First-principles data

Q: What does r2SCAN meta-GGA give for the Sc-Be pair (Sc_Si–Be_Si) in 4H-silicon carbide [P6₃mc] (4H host, C1-symmetric defect of net charge -1) (remark: the structure may be metastable in r2SCAN; the structure changed as it relaxed)?
A: The average distance between the defect Be and its 3 neighbouring C atoms in a supercell of 96 lattice sites sampled at a single k-point is 1.807 Å and the net μ_spin is 0 μ_B.